DFT results

r²SCAN+U predicts that a random substitutional alloy of In₀.₇₅V₁.₂₅O₃ in #15 has a mixing enthalpy of 48.6 meV per atom, an Ω (regular solution model) of 0.519 eV per shared site, a mass per unit volume of 5.89 g/cm^3 and a relative volume of mixing ΔV_mix/V_Vegard of 0.6 %.
r²SCAN+rVV10 predicts that the (201̄) surface of NbCl₄ in #12 (top layer 3 Cl, then Cl) has a surface energy γ of 0.1 J/m2.
r²SCAN+rVV10 predicts that ZnIn2S4 in R3m has a formation enthalpy of -0.8 eV/atom.
HSE gives the (102) surface of Cd₂TeSe in #122 (top layer Cd, then Cd₂Te₂Se₂, from the bulk band edges) a CBM depth below vacuum of 4.5 eV.
r²SCAN predicts that an oxygen-on-arsenic substitution paired with a selenium-on-arsenic substitution in GaAs (remark: the host may rearrange around O_As–Se_As(0)) has a charge-state transition level (0/2+) referenced to the VBM of 0.23 eV.
r²SCAN with HSE06 band edges predicts that the thulium vacancy in Ba₂TmNbO₆ in #225 (at the allowed chemical potentials that minimize its formation energy) has a defect formation energy at the valence band maximum (q = 0) of 4.03 eV, a defect formation energy at the valence band maximum (q = -1) of 6.02 eV and a defect formation energy at the valence band maximum (q = -3) of 7.68 eV.
r²SCAN predicts that the (010) surface of TiMnSi₂ in #55 (top layer 2 Ti, then 2 Si) has an electron work function of 3.6 eV.
r²SCAN+rVV10 gives Mg2CdZn2Te5 in I-4m2 a formation enthalpy of -0.7 eV/atom.
r²SCAN with HSE06 band edges gives a silicon-on-arsenic substitution in ZnAs₂ in #96 (8b site (0.17, 0.69, 0.45)) a charge-state transition level (-/0) referenced to the VBM of 0.43 eV and a charge-state transition level (-/0) under the CBM of 1.30 eV.
HSE gives O on N's site in α-SrCN2 in Pnma (site 4c at 0.42 0.25 0.32) a charge-state transition level (0/+) referenced to the VBM of 3.28 eV, a charge-state transition level (0/+) under the CBM of 1.56 eV, a charge-state transition level (-/0) referenced to the VBM of 3.41 eV and a charge-state transition level (-/0) under the CBM of 1.43 eV.
r²SCAN with HSE06 band edges gives interstitial O in wurtzite AlN in P63mc a charge-state transition level (0/+) referenced to the VBM of 1.21 eV, a charge-state transition level (0/+) under the CBM of 4.39 eV, a charge-state transition level (2-/0) referenced to the VBM of 3.37 eV and a charge-state transition level (2-/0) under the CBM of 2.23 eV.
r²SCAN gives the (001) surface of YAg₂Si₂ in #139 (top layer 2 Ag, then Si and, on the other side, top layer Si, then Y) an averaged surface energy E_surf of 1.31 J/m2 and a directionally averaged mean tensile surface stress f of 1.6 N/m.
r²SCAN predicts that the (100) surface of Ba₉In₄ in #87 (top layer In, then Ba) has an electron work function of 2.5 eV.
PBE0 predicts that S on O's site in monoclinic HfO2 in P21/c has a metastable charge-state transition level (3+/4+) referenced to the VBM of 2.42 eV, a metastable charge-state transition level (2+/3+) referenced to the VBM of 1.25 eV, a metastable charge-state transition level (+/2+) referenced to the VBM of 2.90 eV and a metastable charge-state transition level (0/+) referenced to the VBM of 1.92 eV.
r²SCAN+rVV10 with HSE06 band edges gives a tellurium-on-antimony antisite in BiSb₃Te₆ in #8 (Wyckoff position 2a at (0.5, 0, 0.5), chemical potentials most favourable to the defect) a defect formation enthalpy with the Fermi energy at midgap of 0.66 eV.
r²SCAN predicts that the (100) surface of C15 HfW₂ in #227 (top layer a half layer of W, then Hf) has a directionally averaged tensile surface stress of 3.0 N/m.
r²SCAN gives a phosphorus-on-silicon substitution in zircon (ZrSiO₄) (remark: some electrons of P_Si(-3) may be the host's own) a charge-state transition level (3-/-) referenced to the VBM of 5.37 eV.
PBE0 predicts that a carbon-on-oxygen substitution paired with hydrogen at an interstitial site in monoclinic ZrO₂ in #14 (remark: C_O–H_i(+5) may not be converged) has a charge-state transition level (3+/5+) referenced to the VBM of 2.66 eV.
r²SCAN+rVV10 predicts that the (111) surface of Ba₃SrS₄ in #123 (top layer a half layer of BaS, then BaS and SrS) has a surface energy γ of 0.6 J/m2.
r²SCAN with HSE06 band edges predicts that the boron vacancy in MgB₄ in #62 (position 8d, fractional coordinates 0.13, 0.06, 0.44, growth limit with the lowest E_form for this defect) (remark: further charges may be stable) has a defect formation enthalpy with the Fermi energy at midgap of 2.89 eV.
r²SCAN+rVV10 predicts that the (120) surface of In₄Te₃ in #58 (top layer a half layer of Te, then In) has a surface energy γ of 0.4 J/m2.
r²SCAN+rVV10 predicts that PtIrTe₄ in #10 has a d_interlayer (bulk) of 5.32 Å and a shortest interlayer contact distance d_min of 3.41 Å.
r²SCAN on a learned potential's paths predicts that oxygen diffusion via vacancies in brookite TiO₂ in #61 (ion charge: -2, path: the easiest that leads in all three directions) has a migration barrier Em for 3D percolation of 1.58 eV.
r²SCAN+rVV10 predicts that a random substitutional alloy of Cr₀.₀₈₃Bi₁.₉₁₇Te₃ in #166 has a mean separation between nearest-neighbor bismuth and tellurium atoms of 3.16 Å and a mean separation between nearest-neighbor chromium and tellurium atoms of 2.83 Å.